Simulation summary

According to r2SCAN+rVV10, AgSb₂Se₃Cl (P2₁/m, #11) has a formation energy per atom of -0.4 eV/atom.